Computed values

crystal  case  functional  remark  result
α-cristobalite SiO2(101) with 4.9 single silanols per nm²  reaction O-H* + GaCl3 → O-GaCl2* + HCl (first ligand exchange), 1.63 nm² cell  rev-vdW-DF2//r2SCAN+rVV10  not checked against measurements  adsorption energy before reaction (negative if bound) -1.13 eV; reaction energy (from the separated reactants to the separated products) -0.38 eV; reaction energy (from the separated reactants to the adsorbed products, before desorption) -0.74 eV; desorption energy of the gaseous product 0.36 eV
Ge(110), with one F on each top Ge atom  etch step (*Ge)GeF3 + HF(g) → *GeH + GeF4(g) (HF breaking the last Ge-Ge back bond; once the site has reacted with 2 F2), 1.36 nm² cell  HSE06-D3(BJ)//r2SCAN+rVV10  not checked against measurements  adsorption energy before reaction (negative if bound) -0.20 eV
Si(110), with one H on each top Si atom  etch step (*Si)(*SiH)Si(OH)2 + H2O(g) → (*Si)Si(OH)3 + *SiH2 (H2O breaking the Si-Si chain bond; once the site has reacted with 1 H2O), 1.25 nm² cell  HSE06-D3(BJ)//r2SCAN+rVV10 with a ωB97M-V cluster correction  not checked against measurements  adsorption energy before reaction (negative if bound) -0.44 eV; reaction energy (from the separated reactants to the product) -0.48 eV
fluorinated α-phase Al₂O₃(0001) with 10.2 F per square nanometre  ligand transfer F* + SnCl4 → Cl* + SnFCl3, which hands Cl to a top Al atom (originally bonded to 2 O and 2 F), 1.37 nm² slab cell  HSE06-D3(BJ)//r2SCAN+rVV10  not checked against measurements; the starting site has a lower form  adsorption energy before reaction (negative if bound) -0.72 eV; reaction energy (from the separated reactants to the separated products) 0.51 eV; reaction energy (from the separated reactants to the adsorbed products, before desorption) -0.62 eV; desorption energy of the gaseous product 1.13 eV